tetragonal BTO [P4mm, #99] | GW (G0W0@PBE) | calculated band gap: 3.34 eV [experiment: band gap = 3.3 eV (n-type)]
P<sub>3</sub>Cl<sub>14</sub>Br [I4/m, #87], -2% uniaxial strain along [110] | HSE06 | calculated band gap: 2.81 eV
Pt<sub>7</sub>Al [Fm-3m, #225] | SG4 | bulk modulus: 276 GPa
AgZnIn<sub>2</sub> [R-3m, #166], -1.2% biaxial strain in the (0001) plane | GGA-PBEsol | volume: 19.7 Å³ per atom